First-principles data

Within r²SCAN, Ag at the Mo(110)/Si-terminated 3C-SiC(111) coincidence interface (solute coverage 1 atom per 0.84 nm², 6:5 coincidence cell, 19.5° rotation, SiC strained 2.3% and 0.2%) (remark: not checked against measurements; an idealized interface, with no sites tried inside the SiC; includes a transfer of charge that parted faces wouldn't have) is found to have a ΔE_seg (free surface) for a solute moving from a bulk Mo substitutional site onto the SiC fracture surface, negative if bound of -1.83 eV.
Within r²SCAN, interfacial Bi in Mo(110)/bcc Ta(110) matched in a coincidence cell (0.63 nm² of interface per solute atom, supercell with 9:8 surface cells, rotation angle 19.5°, in-plane strains in Ta of 1.1% and 1.1%) (remark: not checked against measurements; an idealized interface, with no sites tried inside the Ta; an atom of the conductor has entered the other material) is found to have an E_seg^FS (solute on the Ta fracture surface vs. substitutional in bulk Mo, negative if bound) of -5.18 eV.
Within r²SCAN, Ga impurity in the Σ5 (001) twist GB of bcc Mo (1 solute atom per 0.99 nm²) (remark: not checked against measurements) is found to have a surface segregation energy from a substitutional site in bulk Mo, solute left at its as-cleaved site (negative if bound) of -1.59 eV.
Cu-segregated Mo(110)/wz-AlN(000-1) coincidence interface, N-terminated (solute coverage 1 atom per 0.84 nm², 6:5 coincidence cell, 19.5° rotation, AlN strained 1.4% and -0.6%) was studied in r²SCAN (remark: not checked against measurements; an idealized interface, with no sites tried inside the AlN), where its E_seg^FS, solute from a bulk substitutional site in Mo to the Mo fracture surface (negative = binding) equals -0.88 eV.